Calculated properties

Compound, Symmetry, Method, Remark, Energy of formation [eV/atom], lab value
wurtzite CuH, -, PET-OMAD-S (machine-learned potential), -, 0.08, formation enthalpy = 5.1 kcal/mol (298 K)
Pd2 Sc1 Ti1, "P4/mmm, no. 123", PET-OMat-S (machine-learned potential), -, -0.67, -
Sr3Ga2P4, C2/c, HSE06 hybrid DFT, -, -0.98, -
Sc2TiNbGe2, P-4m2, DFT-LDA, doubtful: it includes the strain energy of another functional's geometry, -0.74, -
As1 Mo3 P2, "R32, no. 155", SevenNet-l3i5 (machine-learned potential), -, -0.52, -
Br6 Ca1 In1 Pb1 Tl1, "R3, no. 146", TPSS, -, -1.27, -
Bi1 O3 Y1, "R-3, no. 148", HSE06 hybrid DFT, -, -2.42, -
Ag1 Al2 Au3, "Amm2, no. 38", WC, doubtful: it includes the strain energy of another functional's geometry, -0.32, -
In6Al2N4AsP3, Cm, DFT (PBEsol), -, -0.10, -
Pt8 Sn1, "I4/mmm, no. 139", optB88-vdW, doubtful: it includes the strain energy of another functional's geometry, -0.06, -
Au1 Mg4 Zn3, "R-3m, no. 166", DFT (PBEsol), -, -0.21, -
Bi1 O8 Si1 Sr1 V1, "P3, no. 143", GAM, -, -1.72, -
N2 Nb3, "R-3c, no. 167", DFT-LDA, doubtful: it includes the strain energy of another functional's geometry, -1.50, -
In2 N1 Ti6, "P4/mmm, no. 123", HSE06 hybrid DFT, -, -0.56, -
Ag1 Al1 La1 Y1, "F-43m, no. 216", DFT-LDA, doubtful: it includes the strain energy of another functional's geometry, -0.26, -
PtNi8, I4/mmm, HSE06 hybrid DFT, doubtful: it includes the strain energy of another functional's geometry, -0.13, -